Compound, Symmetry, System, Functional, Remark, Q with thermal equilibrium vacancies (Ru-rich limit) [eV], Q with thermal equilibrium vacancies (Al-rich limit) [eV]
RuAl, "Pm-3m, cubic", "Cu diffusion by exchange with a vacancy, at a Ru lattice site with a paired Ru vacancy, rich limits bounded by the pure elements or by spontaneously forming vacancies, no competing compounds included", optB86b-vdW on r2SCAN geometries, the same calculation in r2SCAN missed its lab check; an upper bound; diffusion in real samples may be far faster, 3.82, 2.56